AM05 run on IrY2Si2 (#127) finished: D(E) averaged from about 0.2 eV below to about 0.2 eV above EF = 0.496 states/eV per atom
optB88-vdW run on AgPdY2 (#123), +2% biaxial strain in (110), no Poisson relaxation finished: D(E) averaged from about 0.2 eV below to about 0.2 eV above EF = 0.807 states/eV per atom, mean in-plane stress σ∥ (positive = tensile) = 3.129 GPa
HSE06 run on SnAgAu2 (#119) finished: D(E) averaged from about 0.2 eV below to about 0.2 eV above EF = 0.242 states/eV per atom, average vF = 9.944 10⁵ m/s
HISS run on TaSi (Cmcm) finished: D(E) averaged from about 0.2 eV below to about 0.2 eV above EF = 0.370 states/eV per atom, average vF = 7.639 10⁵ m/s
PBEsol run on Hf3V2CN4 (P3m1), on the lattice of Nb3V2CN4 finished: D(E) averaged from about 0.2 eV below to about 0.2 eV above EF = 0.650 states/eV per atom, spin polarization P close to the Fermi level = -6.24 %
HSE06 run on HfWZn4 (F-43m) finished: D(E) averaged from about 0.2 eV below to about 0.2 eV above EF = 0.347 states/eV per atom
r²SCAN+SOC run on Ta4VN5 (P-6m2) finished: D(E) averaged from about 0.2 eV below to about 0.2 eV above EF = 0.041 states/eV per atom
r2SCAN run on Ta2Si (ditantalum silicide) (#140), +1.2% [100] uniaxial strain finished: D(E) averaged from about 0.2 eV below to about 0.2 eV above EF = 0.498 states/eV per atom, ΔE vs. the undeformed cell = 1.759 meV/atom, σ_uniaxial (tensile > 0) = 3.007 GPa
optB86b-vdW run on ordered Na0.5Li0.5BeSb (#164), using the NaLiBe2As2 cell parameters finished: D(E) averaged from about 0.2 eV below to about 0.2 eV above EF = 0.146 states/eV per atom
WC run on NiRu2 (#139) finished: D(E) averaged from about 0.2 eV below to about 0.2 eV above EF = 1.225 states/eV per atom, average vF = 3.719 10⁵ m/s
PBEsol run on B11 TiAu (P4/nmm) finished: D(E) averaged from about 0.2 eV below to about 0.2 eV above EF = 0.523 states/eV per atom, average vF = 4.240 10⁵ m/s
HSE06 run on AuPtIrMn (#47) (remark: not the ground state) finished: D(E) averaged from about 0.2 eV below to about 0.2 eV above EF = 0.469 states/eV per atom, spin polarization P close to the Fermi level = -17.00 %, G_VRH = 83.17 GPa, Hill-averaged Young's modulus = 219.4 GPa, maximum local spin moment = 4.349 μB, VRH Poisson's ratio = 0.319
r2SCAN run on Sc4PSe3 (Pm-3m), -2% biaxial strain in the (111) plane (remark: doubtful) finished: D(E) averaged from about 0.2 eV below to about 0.2 eV above EF = 0.455 states/eV per atom
WC run on AlHf5C2 (#187) finished: D(E) averaged from about 0.2 eV below to about 0.2 eV above EF = 0.390 states/eV per atom
LDA run on Ni3Ge (#194) finished: D(E) averaged from about 0.2 eV below to about 0.2 eV above EF = 0.671 states/eV per atom
r2SCAN run on Na2PdO2 (R-3m) finished: D(E) averaged from about 0.2 eV below to about 0.2 eV above EF = 0.510 states/eV per atom
PBEsol run on InZnHf (#194) finished: D(E) averaged from about 0.2 eV below to about 0.2 eV above EF = 0.365 states/eV per atom, G_VRH = 66.72 GPa, Hill-averaged Young's modulus = 167.0 GPa, c11 = 191.8 GPa, c12 = 79.36 GPa, c13 = 69.13 GPa
HSE06 run on Hf2SSe2Te (P3m1) finished: D(E) averaged from about 0.2 eV below to about 0.2 eV above EF = 0.106 states/eV per atom
LDA run on PdRu (#166) finished: D(E) averaged from about 0.2 eV below to about 0.2 eV above EF = 1.341 states/eV per atom, average vF = 4.065 10⁵ m/s, direction-averaged Drude plasma frequency = 7.725 eV, basal-plane Drude plasma energy ħω_p = 7.668 eV, intraband plasma frequency ωp (E ∥ c) = 7.836 eV, direction-averaged ρλ = 4.623 10⁻¹⁶ Ω m²
PBEsol run on hR24-tungsten triboride (#166) finished: D(E) averaged from about 0.2 eV below to about 0.2 eV above EF = 0.101 states/eV per atom, G_VRH = 247.5 GPa, Hill-averaged Young's modulus = 582.7 GPa, c11 = 652.5 GPa, c12 = 109.7 GPa, c13 = 179.7 GPa
PBEsol run on Cd2Si (#225) finished: D(E) averaged from about 0.2 eV below to about 0.2 eV above EF = 0.231 states/eV per atom, average vF = 9.388 10⁵ m/s, G_VRH = 17.48 GPa, Hill-averaged Young's modulus = 48.02 GPa, c11 = 84.53 GPa, c12 = 52.52 GPa
r²SCAN+SOC run on SnTi2 (#139) finished: D(E) averaged from about 0.2 eV below to about 0.2 eV above EF = 1.073 states/eV per atom, average vF = 1.873 10⁵ m/s
rMS-RPBEl run on PdNiGe (P4/nmm) finished: D(E) averaged from about 0.2 eV below to about 0.2 eV above EF = 0.166 states/eV per atom
LDA run on B2 ZnRh finished: D(E) averaged from about 0.2 eV below to about 0.2 eV above EF = 0.766 states/eV per atom, average vF = 4.787 10⁵ m/s, direction-averaged Drude plasma frequency = 7.276 eV, direction-averaged ρλ = 7.145 10⁻¹⁶ Ω m²